DFT results

When PdSiGe (Pmn21) is calculated with r²SCAN, the formation energy from the elements is -0.2 eV per atom.